Computed values

Y2MgSnN in P4/mmm; DFT-r2SCAN; mean interband ε2 from 800 to 2500 nm 11
Rh6HfSiP3 in P-6; DFT-r2SCAN; mean interband ε2 from 800 to 2500 nm 29
La2Cu4AlGe3 in P-4m2; DFT-r2SCAN; mean interband ε2 from 800 to 2500 nm 25
Zn2Ag2Y in I4/mmm; DFT-r2SCAN; mean interband ε2 from 800 to 2500 nm 39
W6NbZr in P4/mmm; DFT-r2SCAN; mean interband ε2 from 800 to 2500 nm 32
CuAu6Ga in I4/mmm; DFT-r2SCAN; mean interband ε2 from 800 to 2500 nm 32
W3V8Nb in P3m1; DFT-r2SCAN; mean interband ε2 from 800 to 2500 nm 43
IrNi3Y2P4 in P-4m2; DFT-r2SCAN; mean interband ε2 from 800 to 2500 nm 32
URh6Si4 in P-6m2; DFT-r2SCAN; mean interband ε2 from 800 to 2500 nm 31
Rh2ScGe in I4/mmm; DFT-r2SCAN; mean interband ε2 from 800 to 2500 nm 13
AuNb14Ta in P4/mmm; DFT-r2SCAN; mean interband ε2 from 800 to 2500 nm 48
Y3C2Bi in P63/mmc; DFT-r2SCAN; mean interband ε2 from 800 to 2500 nm 9.3